Crystal, Space group, Case, Functional, Remark, Heat of formation [eV per atom], experiment
rhombohedral Y3AlO6, No. 146, -, DFT (PBE), doubtful: it includes the strain energy of another functional's geometry, -3.32, -
Cu2Sb-type manganese aluminum germanide, -, -, rVV10, doubtful: it includes the strain energy of another functional's geometry, -0.14, -
VFe2Co, P4/mmm, -, r2SCAN meta-GGA, doubtful: it includes the strain energy of another functional's geometry, -0.07, -
Mn3Pd3Si2Ge, P-6, -, MACE-MPA-0 (machine-learned potential), -, -0.41, -
monoclinic HfSnTe2S2, No. 10, -, r2SCAN+D3(BJ), -, -0.87, -
trigonal CdHgZn2S4, No. 156, -, DFT (PBE), -, -0.56, -
Li4TaBiNbVO12, R3, -, WC, doubtful: it includes the strain energy of another functional's geometry, -2.22, -
trigonal PtSeTe, No. 156, -, PET-OMat-S (machine-learned potential), -, -0.40, -
ReSTe, R3m, "sheet, 1 layer", PET-OMAD-S (machine-learned potential), doubtful: it includes the strain energy of another functional's geometry, -0.01, -
monoclinic SnGeSi6O16, No. 5, -, PBE+D3(BJ), doubtful: it includes the strain energy of another functional's geometry, -2.43, -
Ta2MoReS8, Cm, "sheet, 1 layer", vdW-DF, doubtful: it includes the strain energy of another functional's geometry, -0.94, -
tetragonal MgCdTe2, No. 122, -, PBE+D3, -, -0.68, -
In6P2As3Sb, Cm, -, DFT (PBE), -, -0.20, -
monoclinic In6Se5S, No. 8, -, r2SCAN+D3(BJ), -, -0.68, -
monoclinic FeAs4, No. 15, -, PET-OMat-S (machine-learned potential), -, -0.11, -
tetragonal Na2AgCuI4, No. 111, -, PET-MAD-S 1.6 (machine-learned potential), -, -0.92, -
GeSc2Se3S, Imm2, -, DFT (PBE), -, -1.22, -
In2GaAl3Sb6, Cm, -, PET-OMat-S (machine-learned potential), -, -0.12, -
WC-type molybdenum mononitride, No. 187, -, DFT (PBEsol), doubtful: it includes the strain energy of another functional's geometry, -0.73, MoN (phase not stated): formation enthalpy = -17 kcal/mol
WMoSeSTe2, -, freestanding sheet, r2SCAN meta-GGA, -, -0.44, -
cubic Ni2AuSn, No. 225, -, PET-OMat-S (machine-learned potential), -, -0.12, -
tetragonal PbCaZrTiO6, No. 82, -, r2SCAN meta-GGA, -, -3.08, -
marcasite iron ditelluride, -, -, DFT (PBEsol), -, -0.28, "formation enthalpy = -17.3 kcal/mol (ε, 298 K)"
rhombohedral MgGeTiSnO6, No. 146, -, MACE-MPA-0 (machine-learned potential), -, -2.24, -